Within PET-OMat-S (machine-learned potential), orthorhombic ordered Zr0.5Ti0.5Pb [No. 51] (uniaxial strain ε = +3% along [100]) is found to have a strain energy Es of 1.728 meV per atom and a uniaxial tensile stress (negative in compression) of 0.761 GPa.

tetragonal ordered SrHf0.5Zr0.5O3 [No. 123] (lattice fixed to that of Ba2HfZrO6) was studied in HSE06@PBE, where its theoretical E_gap equals 5.27 eV.

orthorhombic MnV3 [No. 65] (uniaxial [001] strain of +2.4%, laterally clamped) was studied in r²SCAN, where its DOS within ~0.2 eV of EF equals 0.982 states/eV per atom.

A free-standing 2D crystal of ordered W0.5Mo0.5Se2 (ε_biax = +2% in plane) was studied in HSE06@PBE, where its electron affinity equals 3.74 eV.

Within GGA-PBEsol, GeSb2Te4 [R-3m] (+1% uniaxial strain along [1-100]) (remark: doubtful) is found to have a DOS within ~0.2 eV of EF of 0.326 states/eV per atom.

hexagonal ordered In0.5Ga0.5Se [No. 187] was studied in GW (G₀W₀@PBE), where its theoretical direct band gap equals 1.233 eV.

tetragonal TaTiO4 [No. 119] was studied in GGA-PBE, where its theoretical E_gap equals 0.00 eV.

hexagonal ordered Ge1.5Si1.5N4 [No. 174] ((0001)-plane biaxial strain: +3%) was studied in PBE+D3(BJ) (remark: doubtful), where its orientationally averaged effective hole mass (harmonic average) equals 2.009 m_0.

tetragonal ordered Hf0.5Zr0.5SiO4 [No. 82] (uniaxial strain ε = +1% along [001]) was studied in GGA-PBEsol, where its theoretical E_gap equals 4.34 eV.

tetragonal B3P2As [No. 119] (uniaxial strain ε = +0.5% along [100]) was studied in MACE-MPA-0+D3(BJ) (machine-learned potential) (remark: without LO-TO splitting), where its ω_max(Γ) equals 596 cm^-1.

Within r²SCAN, trigonal Ga6N3P2As [No. 156] ((0001)-plane biaxial strain: +1.2%) is found to have a lattice constant a of 3.586 Å, a lattice constant c of 17.51 Å, a density of 5.086 g/cc, a nearest-neighbor distance averaged over all atoms of 2.095 Å, a minimum distance from As to its nearest neighbors of 2.340 Å and a longest center-to-vertex distance in the As coordination polyhedron of 2.458 Å.

Within r²SCAN, monoclinic VNbO5 [No. 8] ((001)-plane biaxial strain: -1.2%) is found to have a strain energy Es of 3.867 meV per atom and a mean biaxial stress (tension positive) of -3.853 GPa.